With HSE06-D3(BJ)//r2SCAN+rVV10 with a ωB97M-V cluster correction, we obtain for the etch step (*Si)2(*SiI)SiI + HI(g) → (*Si)2SiI2 + *SiHI (HI breaking the Si-Si dimer bond) on Si(100)-(2×1):I with one I on each dimer atom (1.18 nm² cell) (remark: not checked against measurements; includes the strain of a crowded layer) a pre-reaction adsorption energy, negative for a bound state of -0.24 eV and an energy of reaction, separated reactants to product of 1.30 eV.

With rev-vdW-DF2//r2SCAN+rVV10, we obtain for the etch step (*Ge)(*GeH)(*Si)SiH + HF(g) → (*GeH)(*Si)SiHF + *GeH (HF breaking the Si-Ge back bond) on hydrogen-passivated Si0.5Ge0.5(100)-2×1 surface with a single H bonded to every dimer atom (at the Si that starts bonded to H at 1.49, Si at 2.36, Ge at 2.40 and Ge at 2.45 Å, whose 2.40 Å bond breaks, 1.22 nm² cell) (remark: not checked against measurements; one random arrangement of the alloy) a pre-reaction adsorption energy (negative = favorable) of -0.20 eV and a relative energy of the product (separated reactants = 0) of -0.26 eV.

Calculations on the reaction O-H* + InMe3 → O-InMe2* + CH4 (first ligand exchange) on hydroxylated α-Al2O3(0001), with 15.3 bridging OH per nm² (1.37 nm² cell) with ωB97M-V//r2SCAN+rVV10 (remark: not checked against measurements) yield an adsorption energy prior to reaction, negative for binding of -1.30 eV, a net reaction energy including product desorption, from separated reactants to separated products of -1.53 eV, a reaction energy at the most stable site found, from separated reactants to separated products of -1.63 eV, a reaction energy excluding product desorption (separated reactants to adsorbed products) of -1.73 eV and a desorption energy of the gaseous product of 0.20 eV.

With ωB97M-V//r2SCAN+rVV10, we obtain for the reaction O-H* + SiMe3(NEt2) → O-SiMe3* + HNEt2 (first ligand exchange) on amorphous SiO2 surface with an OH density of 4.1 nm⁻² (1.45 nm² cell) (remark: not checked against measurements; one patch of a glass that a learned potential made; the reference surface relaxed to a lower form) an adsorption energy prior to reaction, negative for binding of -1.02 eV, a net reaction energy including product desorption, from separated reactants to separated products of -1.00 eV, a reaction energy at the most stable site found, from separated reactants to separated products of -1.06 eV, a reaction energy excluding product desorption (separated reactants to adsorbed products) of -1.62 eV and a desorption energy of the gaseous product of 0.62 eV.

Calculations on the reaction Al(CH3)3(g) → Al(CH3)2* + CH3* (dissociative adsorption; Al(CH3)2 goes to the N atom and CH3 to the Ga atom) at two top atoms that surface each other across a trough (bare Ga and bare N) on GaN(10-10) surface without adsorbates (1.32 nm² cell) with HSE06-D3(BJ)//r2SCAN+rVV10 (remark: not checked against measurements) yield an adsorption energy prior to reaction, negative for binding of -2.29 eV and a product energy referenced to the separated reactants of -2.60 eV.

Calculations on the reaction SiH2Cl2(g) → SiHCl2* + H* (dissociative adsorption) at the two atoms of one dimer (bare Ge and bare Ge) on otherwise Cl-covered Ge(001)-2×1 (2.56 nm² cell) with HSE06-D3(BJ)//r2SCAN+rVV10 with a ωB97M-V cluster correction (remark: not checked against measurements) yield an adsorption energy prior to reaction, negative for binding of -0.85 eV and a product energy referenced to the separated reactants of -1.72 eV.

With HSE06-D3(BJ)//r2SCAN+rVV10, we obtain for the ligand transfer F* + Si(CH3)4 → CH3* + SiF(CH3)3, which hands CH3 to a top Zr atom (originally bonded to 6 F) on β-ZrF4(-111) (1.80 nm² cell) (remark: not checked against measurements) a pre-reaction adsorption energy, negative for a bound state of -0.55 eV, a reaction energy ΔE = E(separated products) − E(separated reactants) of 0.82 eV, an E(adsorbed products) − E(separated reactants) of -0.01 eV and a product desorption energy of 0.83 eV.

With r2SCAN+rVV10, we obtain for the etch step NF3(g) → F (on 1 W) + NF2 (on 1 W) (NF3 breaking its N-F bond) on bare tungsten (110) facet (1.13 nm² cell) (remark: not checked against measurements) a pre-reaction adsorption energy, negative for a bound state of -0.52 eV and an energy of reaction, separated reactants to product of -4.17 eV.